InAl₃As₂Sb₂ in R3m, biaxially strained by -1.5% in the (0001) plane by hybrid DFT (HSE06) (remark: without LO-TO splitting) → highest zone-center phonon frequency 374 cm-1
CdBe3S3Se in Pmm2, +3% uniaxial strain along [100], other dimensions held by DFT (r2SCAN) (remark: without LO-TO splitting) → highest zone-center phonon frequency 594 cm-1